We ran r2SCAN on Li2BiSbO6 (Pnn2) and found that its net magnetic moment μ is 0.00 μB/atom. When PtSn<sub>3</sub>O<sub>8</sub> (Pmn2<sub>1</sub>) is calculated with r2SCAN+rVV10, the cell volume per atom is 11.7 Å3/atom.